{"compound": "Sr-doped antipolar orthorhombic Pbca Hf0.75Zr0.25O2 with 3.12% Sr on the cation sites and 1.56% charge-compensating O vacancies on the O sites", "system": "zero stress, one Hf23Zr8SrO63 special quasirandom structure (SQS)", "method": "r2SCAN+rVV10", "effective coordination number of O": 3.4, "mean bond length of O [Å]": 2.133}
{"compound": "(Al, Cl)-codoped Pbcn Hf0.5Zr0.5O2 with 6.25% of the cations replaced by Al and 3.12% of the anions by Cl", "system": "zero stress, one Hf15Zr15Al2O62Cl2 special quasirandom structure (SQS)", "method": "r2SCAN+rVV10", "effective coordination number of O": 2.9, "mean bond length of O [Å]": 2.074, "effective coordination number of Cl": 3.0, "mean bond length of Cl [Å]": 2.469}